Calculated properties

[PET-OMAD-S (machine-learned potential)] CaMg2Bi2 in P-3m1, (11-20)-oriented surface, 7.2 Å thick film: E_surf = 0.59 J/m^2
[PET-OMat-S (machine-learned potential)] monoclinic CoGe, (100)-oriented surface, 5.8 Å thick film: E_surf = 1.66 J/m^2
[MACE-MPA-0 (machine-learned potential)] AgAl in P-6m2, (11-20) surface, 7.4 Å film: E_surf = 0.83 J/m^2
[PBE+D3(BJ)] wurtzite CdTe in P63mc, (10-10) surface, 11.9 Å film (remark: doubtful: it includes the strain energy of another functional's geometry): E_surf = 0.34 J/m^2
[MACE-MPA-0 (machine-learned potential)] MgCdZn4O6 in Cm, (010) surface, 10.0 Å film: E_surf = 0.85 J/m^2
[LDA] perovskite NaSbO3 in Pnma, (100)-oriented surface, 11.0 Å thick film (remark: doubtful: it includes the strain energy of another functional's geometry): E_surf = 1.49 J/m^2
[PBE] NaNbO2 in P6_3/mmc, (11-20)-oriented surface, 6.0 Å thick film: E_surf = 1.69 J/m^2
[revTPSS] RhTaO4 in I4_1md, (110)-oriented surface, 4.7 Å thick film (remark: doubtful: it includes the strain energy of another functional's geometry): E_surf = 1.13 J/m^2
[SevenNet-0 (machine-learned potential)] CrB-type SrSi, (001)-oriented surface, 10.1 Å thick film: E_surf = 0.51 J/m^2
[PET-MAD-S 1.6+D3(BJ) (machine-learned potential)] LiI in P6_3mc, (10-10)-oriented surface, 15.8 Å thick film: E_surf = 0.23 J/m^2
[PBE+D3] InGaNAs in R3m, (11-20)-oriented surface, 7.4 Å thick film (remark: doubtful: it includes the strain energy of another functional's geometry): E_surf = 0.12 J/m^2
[LDA] PdNiSi2 in Pmn2_1, (010)-oriented surface, 5.3 Å thick film: E_surf = 2.06 J/m^2
[SevenNet-0 (machine-learned potential)] CoFe in Cmmm, (100)-oriented surface, 4.2 Å thick film: E_surf = 2.99 J/m^2
[PBE] AuCuSn8 in C222, (100)-oriented surface, 6.7 Å thick film: E_surf = 0.37 J/m^2
[PBE] IrNiGe2 in Pmn2_1, (100)-oriented surface, 5.4 Å thick film: E_surf = 1.51 J/m^2
[LDA] Pt2Mo-type VNi2, (110)-oriented surface, 10.2 Å thick film: E_surf = 2.82 J/m^2